Computed values

evGW@r²SCAN predicts that a Cd substitutional on Zn in GaZnCuSe₃ (space group Cm) (1/6 substitution) has a theoretical largest spacing between adjacent energy levels near the Fermi level of 0.693 eV and a theoretical ε(lowest unoccupied) − ε(highest occupied) of 0.693 eV.
hybrid DFT (HSE06) predicts that a neutral S vacancy (site 3 of 4) in Mg2Zn3S4Se (space group Cm) (30-atom cell) has a theoretical largest spacing between adjacent energy levels near the Fermi level of 2.855 eV and a theoretical ε(lowest unoccupied) − ε(highest occupied) of 2.855 eV.
PBEsol0 predicts that MnSe (space group I4̄m2) has a theoretical largest spacing between adjacent energy levels near the Fermi level of 3.709 eV, a theoretical ε(lowest unoccupied) − ε(highest occupied) of 3.709 eV and a highest spin moment of any atom of 4.392 μ_B. When MnSe (NaCl type, Fm-3m) is measured, the band gap is 2.5 eV.
DFT (PBEsol) predicts that Si substituting for As in InAl2P2As (space group P63mc) (1 in 8) (remark: doubtful: the moment doesn't fit the electron count, so bands are partly filled on this k-mesh) has a theoretical largest spacing between adjacent energy levels near the Fermi level of 0.370 eV and a theoretical ε(lowest unoccupied) − ε(highest occupied) of 0.000 eV.
hybrid DFT (HSE06) predicts that an Al substitutional on Zn (next to 4 Te) in Zn₅SSe₂Te₂ (space group I4̄m2) (1/15 substitution) has a theoretical largest spacing between adjacent energy levels near the Fermi level of 2.061 eV and a theoretical ε(lowest unoccupied) − ε(highest occupied) of 0.000 eV.
LAK predicts that AlSCl (space group P2₁/m) has a theoretical largest spacing between adjacent energy levels near the Fermi level of 4.656 eV and a theoretical ε(lowest unoccupied) − ε(highest occupied) of 4.656 eV.
PBE0 predicts that S substituting for O (next to 2 Ge and 1 Sn) in SnGeO4 (space group Cmmm) (1 in 16) has a theoretical largest spacing between adjacent energy levels near the Fermi level of 2.418 eV and a theoretical ε(lowest unoccupied) − ε(highest occupied) of 2.418 eV.
hybrid DFT (HSE06) predicts that ZnHg₂CdTe₄ (space group P4̄m2) has a theoretical largest spacing between adjacent energy levels near the Fermi level of 0.765 eV and a theoretical ε(lowest unoccupied) − ε(highest occupied) of 0.765 eV.
r²SCAN0 gives Sn₆SiO₈ (space group F4̄3m) a theoretical largest spacing between adjacent energy levels near the Fermi level of 3.112 eV and a theoretical ε(lowest unoccupied) − ε(highest occupied) of 3.112 eV.
HISS+SOC gives Sn substituting for Pb (site 4 of 4) in Pb7S5Se2 (space group C2/m) (1 in 21) (remark: doubtful: the cells may differ in a second way, such as a distortion that only some of them made, so their differences needn't come from the stated change) a theoretical largest spacing between adjacent energy levels near the Fermi level of 0.713 eV and a theoretical ε(lowest unoccupied) − ε(highest occupied) of 0.713 eV.
DFT (r2SCAN) gives a neutral vacancy on the Sc sublattice (site 2 of 2) in ZrPbSc₂O₆ (space group R3) (70 atoms per supercell) (remark: doubtful: the cell isn't fully relaxed) a theoretical largest spacing between adjacent energy levels near the Fermi level of 2.265 eV and a theoretical ε(lowest unoccupied) − ε(highest occupied) of 0.548 eV.
hybrid DFT (HSE06) predicts that Pt₄SrAs₆ (space group C2/c) has a theoretical largest spacing between adjacent energy levels near the Fermi level of 0.425 eV and a theoretical ε(lowest unoccupied) − ε(highest occupied) of 0.425 eV.